r²SCAN run on TiN in Fm-3m, in compression along [100], other stresses relaxed (remark: past the first instability in r2SCAN) finished: separation of the titanium–nitrogen neighbours most extended by the load at 12% applied compressive strain = 2.175 angstrom